CuZr2Si4 (space group Cmcm, No. 63), neutral Si vacancy defect, Si-rich growth conditions, 4c site at fractional coordinates (0, 0.48, 0.25) / r²SCAN / formation energy before geometry optimization: 1.69 eV / change in total magnetization: 0.0 μ_B
diaspore (AlO(OH)) (space group Pnma), neutral O vacancy, site 4c at 0.45 0.25 0.3, O-rich / r²SCAN / formation energy before geometry optimization: 7.10 eV / change in total magnetization: 0.0 μ_B
LaCu2Si2 (space group I4/mmm), neutral La vacancy, La-rich / r²SCAN / formation energy before geometry optimization: 5.20 eV / change in total magnetization: 0.0 μ_B
ordered In0.125Al0.875N (space group Cm, No. 8), neutral N vacancy defect, N-rich growth, Wyckoff site 4b at x = 0.03, y = 0.27, z = 0.19 / r²SCAN / formation energy before geometry optimization: 5.42 eV / change in total magnetization: 1 μ_B
Rh7Er4Ge6 (space group Im-3m, No. 229), neutral Rh vacancy defect, Wyckoff position 12d at (0.25, 0, 0.5), in the Rh-rich limit / r²SCAN / formation energy before geometry optimization: 2.25 eV / change in total magnetic moment excluding 4f moments: 0.0 μ_B
TeO3 (space group R-3c), neutral O vacancy, O-rich / r²SCAN / formation energy before geometry optimization: 2.65 eV / change in total magnetization: 0.0 μ_B
fcc rhodium metal, neutral vacancy, Rh-rich conditions / r²SCAN / formation energy before geometry optimization: 1.90 eV / change in total magnetization: 0.0 μ_B
YGd7O12 (space group I212121, No. 24), neutral Y vacancy defect, Y-rich conditions / r²SCAN / formation energy before geometry optimization: 15.58 eV / change in total magnetization: -1 μ_B
CrBaS2 (space group P4/nmm, No. 129), neutral S vacancy defect, 2a site (0.75, 0.25, 0), S-rich conditions / r²SCAN / formation energy before geometry optimization: 3.85 eV / change in total magnetization: 1.9 μ_B
CoMnP (space group Pnma, No. 62), neutral Mn vacancy defect, Mn-rich conditions / r²SCAN / formation energy before geometry optimization: 1.48 eV / change in total magnetization: -2.9 μ_B
ordered Ga0.25Al0.75N (space group Pmn21, No. 31), neutral Al vacancy defect, 2a site (0, 0.83, 0.5), Al-rich conditions / r²SCAN / formation energy before geometry optimization: 10.19 eV / change in total magnetization: 3 μ_B
CuBiSrSe3 (space group P21/m, No. 11), neutral Se vacancy defect, in the selenium-rich limit, 2e position at fractional coordinates 0.78, 0.25, 0.49 / r2SCAN+rVV10 / formation energy before geometry optimization: 3.25 eV / change in total magnetization: 0.0 μ_B
double perovskite UMgBa2O6, neutral U vacancy defect, U-rich conditions / r²SCAN / formation energy before geometry optimization: 22.38 eV / change in total magnetization: 0.0 μ_B
ordered Hf0.5Ti1.5P (space group I4mm, No. 107), neutral Ti vacancy defect, Ti-rich growth, Wyckoff site 4b at x = 0, y = 0.5, z = 0.18 / r²SCAN / formation energy before geometry optimization: 1.72 eV
ordered GaAs0.875P0.125 (space group F-43m, No. 216), neutral As vacancy defect, 4a site (0, 0, 0), As-rich conditions / r²SCAN / formation energy before geometry optimization: 4.21 eV / change in total magnetization: 0.9 μ_B
fergusonite lutetium niobate, neutral O vacancy defect, Wyckoff position 8f (0.25, 0.03, 0.79), in the O-rich limit / r²SCAN / formation energy before geometry optimization: 6.23 eV / change in total magnetization: 0.0 μ_B